Formula; Space group; Case; Theory; Mean atomic volume [Å3/atom]
YLaAsSb; R3m, no. 160; -; PBEsol; 28.4
Ni2MnGa intermetallic; I4/mmm, no. 139; -; LDA; 11.2
Ba2HfSe4; P21/m; -; HSE06; 33.8
scandium zirconium phosphide ScZrP2; R-3m, no. 166; ε_[0001] = -2.4%, uniaxial; PET-MAD-S 1.6 (machine-learned potential); 18.5
Ag3GeTe4; Pmn2_1, no. 31; -; SevenNet-l3i5 (machine-learned potential); 32.2
Ti2SiBiTe2; P-4m2; -; BEEF-vdW; 22.0
ordered Sc2S0.5Se2.5; C2/m, no. 12; ε_[100] = +1.6%, uniaxial; PBEsol; 22.8
GaIn3Te3Se; Cm, no. 8; -; PET-OMAD-S (machine-learned potential); 26.8